Simulation summary

Calculations on gallium antimonate (GaSbO4) (C2/m) with DFT-r2SCAN yield a min. optical phonon freq. at Γ (imag. as negative) of 110.4 1/cm, a mean clamped-ion dielectric constant of 3.707 and a zero-frequency electronic refractive index (directional average) of 1.925.

With DFT-r2SCAN, we obtain for CsRbSe (F-43m) a formation energy of -1.3 eV per atom.

Calculations on YRu2Ga2C (P4/mmm) with DFT-HSE06 yield a formation energy of -0.5 eV per atom.

Calculations on NaRa2O6Br (Fm-3m) with DFT-HSE06 yield a min. optical phonon freq. at Γ (imag. as negative) of 90.95 1/cm.

With DFT-HSE06, we obtain for Co4Al3Si (P4/mmm) (remark: doubtful) a formation energy of -0.5 eV per atom.

With r2SCAN+rVV10, we obtain for Ge3PbC4 (P-6m2) a formation energy of 1.3 eV per atom.

Calculations on ScLa2Zn3 (P4/mmm) with DFT-HSE06 yield a computed E_gap of 0.0 eV.

With LDA+U, we obtain for Sr2SnO4 (Cmce) a mean clamped-ion dielectric constant of 3.968 and a zero-frequency electronic refractive index (directional average) of 1.992.